First-principles data

α-cristobalite SiO2(101) with 4.9 single silanols per nm², reaction B-O-H* + AlMe3 → B-O-AlMe2* + CH4 (next cycle's ligand exchange; following O-H* + BCl3 → O-BCl2* + HCl and then O-BCl2* + H2O → O-BCl(OH)* + HCl and then O-BCl(OH)* + H2O → O-B(OH)2* + HCl; the grafted B is bonded to one O of the surface), 1.63 nm² cell | r2SCAN+rVV10 | H-C distance at the transition state (a bond that the reaction forms) 1.37 Å | Al-O distance at the transition state (a bond that the reaction forms) 1.89 Å | O-H distance at the transition state (a bond that the reaction breaks) 1.27 Å | Al-C distance at the transition state (a bond that the reaction breaks) 2.13 Å | lower bound on the transition state's imaginary frequency 989 cm-1